monoclinic hafnium oxide, H_i-Sr_Hf, spin state with total moment 1 μB for defect charge +2 and 0 μB for defect charge +1, metastable form of the defect at charge +1 / DD-r²SCAN (remark: such values missed their lab check) / vertical optical emission energy, conduction band to defect, charge +2 before capture 4.29 eV
β-silicon nitride, Si_i center, net magnetization 1 μB (q = -1), 0 μB (q = -2) / HISS (remark: such values missed their lab check) / vertical optical emission energy, conduction band to defect, charge -1 before capture 0.39 eV / vertical electron photoionization energy of the defect in charge state -2 3.03 eV / classical (Franck-Condon) emission energy for radiative hole capture at charge -2 3.59 eV / vertical photoionisation energy for hole release from charge state -1 6.24 eV
alpha-quartz silica (P3221, No. 154), V_O center, spin state with total moment 1 μB for defect charge +1 and 0 μB for defect charge 0, metastable form of the defect at charge 0 / HISS (remark: one charge is never the lowest (negative U); such values missed their lab check) / vertical optical emission energy, conduction band to defect, charge +1 before capture 1.54 eV / vertical electron photoionization energy of the defect in charge state 0 4.77 eV / classical (Franck-Condon) emission energy for radiative hole capture at charge 0 4.20 eV / vertical photoionisation energy for hole release from charge state +1 7.43 eV
4H-silicon carbide, H_i-C_Si, h configuration on the Si sublattice, M(q = +1) = 0 μ_B, M(q = 0) = 1 μ_B, with the q = +1 state metastable / DFT (r2SCAN) (remark: such energies were too low in their lab check) / vertical optical emission energy, conduction band to defect, charge +1 before capture 1.24 eV / vertical electron photoionization energy of the defect in charge state 0 1.87 eV / classical (Franck-Condon) emission energy for radiative hole capture at charge 0 0.74 eV / vertical photoionisation energy for hole release from charge state +1 1.37 eV
beta-gallium oxide, Pt_Ga center, 6-fold O-coordinated Ga site, mean distance 2.00 Å, total magnetic moment 1 μB for q = 0 and 0 μB for q = -1 / DD-r²SCAN (remark: a lower electronic state was found; the host also self-traps holes; such values missed their lab check) / classical (Franck-Condon) emission energy for radiative hole capture at charge -1 3.25 eV
silicon, H_i-Sn_Si, spin state with total moment 0 μB for defect charge +1 and 1 μB for defect charge 0, metastable form of the defect at charge +1 / DD-r²SCAN (remark: one charge is never the lowest (negative U); such values missed their lab check) / vertical optical emission energy, conduction band to defect, charge +1 before capture 1.00 eV / vertical photoionisation energy for hole release from charge state +1 0.15 eV
wurtzite GaN (P63mc), Ge on Ga's site next to interstitial H, net spin 1 μB at charge +1 and 0 μB at charge 0, in a metastable form at charge +1 / HISS (remark: one charge is never the lowest (negative U); the pair isn't bound at some charges; such values missed their lab check) / vertical optical emission energy, conduction band to defect, charge +1 before capture 0.97 eV / vertical electron photoionization energy of the defect in charge state 0 3.56 eV / classical (Franck-Condon) emission energy for radiative hole capture at charge 0 0.50 eV / vertical photoionisation energy for hole release from charge state +1 3.09 eV
aluminum nitride, Si_N center, net magnetization 2 μB (q = +3), 3 μB (q = +2) / HISS (remark: one charge is never the lowest (negative U); the spin is unsure; a lower electronic state was found; such values missed their lab check) / vertical optical emission energy, conduction band to defect, charge +3 before capture 2.28 eV / vertical electron photoionization energy of the defect in charge state +2 6.53 eV / classical (Franck-Condon) emission energy for radiative hole capture at charge +2 0.09 eV / vertical photoionisation energy for hole release from charge state +3 4.34 eV
alpha-Al2O3 (R-3c), Pd on Al's site, net spin 0 μB at charge +1 and 1 μB at charge 0 / DD-r²SCAN (remark: such values missed their lab check) / vertical optical emission energy, conduction band to defect, charge +1 before capture 4.98 eV / vertical electron photoionization energy of the defect in charge state 0 7.90 eV / classical (Franck-Condon) emission energy for radiative hole capture at charge 0 2.25 eV / vertical photoionisation energy for hole release from charge state +1 5.17 eV